Task: estimate the optB88-vdW//r2SCAN+rVV10 result for the reaction MoCp2H2 → MoH(C5H5)2* + H* (MoCp2H2 = bis(cyclopentadienyl)dihydridomolybdenum) on native copper oxide modeled as Cu2O(100) with 5.6 bridging OH nm⁻² (1.43 nm² cell) (remark: r2SCAN+rVV10 missed its lab check on barriers; a lower path may exist).
Answer: transition-state energy relative to the adsorbed state 1.71 eV and ΔE‡ relative to the separated reactants 0.65 eV

Q: What does LC-ωPBE-D3(BJ)/SMD//B3LYP-D4 give for the H3O⁺-assisted cleavage of the Si–N bond of Si(NH2)F2-NHSiH3 (a Si3N4 model cluster) by HF in water (3 further explicit waters, etchant at 1 mol/L, its parts already together, associative path) (remark: this method missed its lab check)?
A: The ΔGRC relative to isolated reactants (T = 25 °C) is 18.5 kJ/mol, the Gibbs energy of activation for TS1 measured from the separated reactants (Si-O formation and H transfer, 25 °C) is 27.5 kJ/mol, the Gibbs energy change from the separated reactants to the first intermediate (adduct) at 25 °C is -21.2 kJ/mol, the Gibbs free energy of TS2 (3 H transfers) relative to the separated reactants at 25 °C is -19.0 kJ/mol, the Gibbs free energy of the second intermediate (adduct) relative to the separated reactants at 25 °C is -25.9 kJ/mol and the ΔG‡ for H transfer via TS3 measured from the separated reactants at 25 °C is -23.1 kJ/mol.

Task: estimate the LDA on r2SCAN+rVV10 geometries result for a freestanding (101)-oriented ZrO2 thin film 4 cation layers thick, cut from the ferroelectric orthorhombic Pca2_1 phase (polar axis c, with 3 H2O taken up on each face and 1 × (H⁺ taken off on the positive face and H⁺ added on the negative face) per 37 Å² cell) (remark: not checked against measurements).
Answer: γ_surf (mean of both faces, relative to the crystal and free H2O at 0 K) -0.44 J/m2, E − E_ref (ref.: bulk monoclinic P21/c with isolated H2O at 0 K) -216.1 meV per cation, E(parent bulk) − E(monoclinic P21/c bulk) 40.1 meV per cation and E_ads(H2O) per cell vs. the bare slab (negative = favourable) -10.524 eV

Q: What does optB88-vdW//rev-vdW-DF2 give for SiHBr3* → SiBr3* + H* on the Si-terminated Mo3Si(110) surface (remark: the same calculation in rev-vdW-DF2 missed its lab check; the barrier may be too low, as DFT didn't follow the whole path; it probably has a faster way to split)?
A: The energy barrier for the surface reaction from the adsorbed initial state is 0.36 eV and the energy of the activated complex relative to the reactant in the gas phase is -0.29 eV.